Calculated properties

Cd2SnS4 [No. 82] by HSE06+D3 → formation energy -0.60 eV per atom
TiRhPtAl7 [I4mm] by r²SCAN → magnetic moment per atom 0.00 μB/atom
Mg2FeIr2 [No. 129] by r²SCAN → ρ 10.91 g/cm³, energy above the lowest-energy combination of other phases 58 meV per atom, atomization energy per atom 4.74 eV per atom, density of states at the Fermi level 0.43 per eV per atom
Ba2GaRhSe5 [P-1] by r²SCAN → ρ 5.60 g/cm³, energy above the lowest-energy combination of other phases 90 meV per atom, atomization energy per atom 4.12 eV per atom